Computed values

formula	symmetry	case	method	remark	result
TiTaFeRh	F-43m, No. 216	-	r²SCAN	-	electronic density of states near the Fermi level (within about 0.2 eV) 0.776 states/eV per atom; average Fermi velocity 3.584 10⁵ m/s; spin polarisation in the vicinity of the Fermi level 30.37 %; shear modulus (VRH average) 65.26 GPa; polycrystalline Young's modulus (Hill) 176.7 GPa; single-crystal elastic constant C11 287.4 GPa
SnHg2ZnTe4	P-4m2, No. 115	-	PBEsol	-	volume per atom 35 Å³ per atom
WIr2Co	Amm2, No. 38	-	r²SCAN	-	enthalpy of formation -0.2 eV per atom
Cd5ZnSSe5	P3m1	-3% biaxial strain in the (0001) plane, other dimensions held	GW (G0W0 from r²SCAN)	-	calculated minimum vertical band gap 1.626 eV
CrWB4	P6/mmm, No. 191	-	MS-PBEl	doubtful	enthalpy of formation -0.2 eV per atom
Ca2AlNbO6	Fm-3m	-	r²SCANh	-	calculated band gap 4.3 eV
fluorite CaF2	-	uniaxially strained by -1% along [111]	PBEsol	-	hole effective mass mh* harmonically averaged over directions 1.968 mₑ; total energy per atom referenced to zero strain 0.373 meV/atom; tension-positive uniaxial stress -0.898 GPa
NbSi4C5	R3m, No. 160	-	MACE-MPA-0 (machine-learned potential)	-	bulk modulus K 195 GPa
TiTa2VS8	P2/m, No. 10	-	rVV10	-	electronic density of states near the Fermi level (within about 0.4 eV) 0.519 states/eV per atom; spin polarisation in the vicinity of the Fermi level 25.54 %; shear modulus (VRH average) 30.25 GPa; polycrystalline Young's modulus (Hill) 73.57 GPa; highest spin moment of any atom 1.306 μB; VRH Poisson's ratio 0.216
LuVO3 perovskite	-	-	HSE06	-	net spin moment 0.4 μB/atom
FePd2Se2	Ibam, No. 72	ε = -2.4% along [010], all other strain components zero	PBEsol	-	electronic density of states near the Fermi level (within about 0.2 eV) 0.499 states/eV per atom; highest spin moment of any atom 0.000 μB; total energy per atom referenced to zero strain 6.583 meV/atom; tension-positive uniaxial stress -6.240 GPa
CuAg5Sn2	Pm, No. 6	uniaxially strained by -1.5% along [001]	PBEsol	-	electronic density of states near the Fermi level (within about 0.2 eV) 0.264 states/eV per atom
YSc4AlN6	P2/m, No. 10	-	r²SCAN	-	volume per atom 12 Å³ per atom
CoAuCuBi3	P-3m1, No. 164	-0.8% isotropic strain within the (11-20) plane	r²SCAN	-	volume per atom 22 Å³ per atom
MgTiRh4Zn2	P4/mmm, No. 123	-	LDA	-	electronic density of states near the Fermi level (within about 0.2 eV) 0.370 states/eV per atom
Zr3Hf2TiGe2P	Amm2, No. 38	ordered Amm2 structure with 33% unlike-atom pairs	PBEsol	-	calculated band gap 0.0 eV
delafossite ScCuO2	R-3m	+3% biaxial strain in the (0001) plane	PBEsol	-	effective mass of electrons 0.69 mₑ
YB6	Pm-3m	-	PET-OMat-S (machine-learned potential)	-	volume per atom 10 Å³ per atom
Hf2Fe2Ir4CoNi3Ga4	Fmm2, No. 42	-	PBEsol	-	volume per atom 13 Å³ per atom
VPt3	P63/mmc	no spin	LDA	doubtful: it includes the strain energy of another functional's geometry	ΔE with respect to the FM-initialized state -25.74 meV per V atom
Ag4CuAuNb2Te8	I-4m2, No. 119	P = 4.5 GPa	r²SCAN	-	volume per atom 27 Å³ per atom
Be2Cd3SSe4	I-4m2	-1.5% biaxial strain in the (001) plane	PET-OMat-S+D3(BJ) (machine-learned potential)	-	total energy per atom referenced to zero strain 2.208 meV/atom; mean in-plane stress (negative in compression) -1.067 GPa
HfGeSi2O8	P3	+1.6% biaxial strain in the (0001) plane, other dimensions held	PBEsol	doubtful	hole effective mass mh* harmonically averaged over directions 2.358 mₑ
Au2In	C2/m, No. 12	-	MACE-MPA-0 (machine-learned potential)	-	shear modulus (VRH average) 11.48 GPa; polycrystalline Young's modulus (Hill) 32.91 GPa; VRH Poisson's ratio 0.434; longitudinal wave velocity of the polycrystalline aggregate 2.641 km/s; vt (polycrystal) 0.903 km/s; Debye temperature from elastic constants 112.6 K
NiAs-type MgTe	-	uniaxially strained by -0.5% along [1-100]	GLLB-SC	-	effective mass of electrons 0.32 mₑ
NiIn2AlO6	R3, No. 146	-	PBEsol+SOC	-	electronic density of states near the Fermi level (within about 0.2 eV) 0.391 states/eV per atom; highest spin moment of any atom 0.767 μB; largest orbital moment magnitude on any atom 0.053 μB
TiZrSnSe6	P312	-	rev-vdW-DF2	-	shear modulus (VRH average) 17.20 GPa; polycrystalline Young's modulus (Hill) 44.04 GPa; single-crystal elastic constant C11 87.56 GPa; single-crystal elastic constant C12 33.77 GPa; single-crystal elastic constant C13 16.12 GPa; single-crystal elastic constant C33 34.12 GPa
AlB2-type YB2	-	-	PBEsol	-	bulk modulus K 173 GPa
AuLi2	I41/amd, No. 141	-	r²SCAN	-	calculated density 7.701 g/cm3; mean nearest-neighbour distance 2.668 Å; a 3.881 Å; cell length c 24.15 Å; shortest interatomic distance involving Au 2.701 Å
TaHf2SSe5	Cm, No. 8	-	MS-PBEl	-	electronic density of states near the Fermi level (within about 0.2 eV) 0.320 states/eV per atom
LiAgCrO4	I-4, No. 82	uniaxially strained by +2.4% along [001]	PBEsol	-	volume per atom 14 Å³ per atom
CuCd2ScTe4	Ama2, No. 40	-	r²SCAN	-	hole effective mass mh* harmonically averaged over directions 0.329 mₑ; energy relative to the I-42m ordering 8.527 meV/atom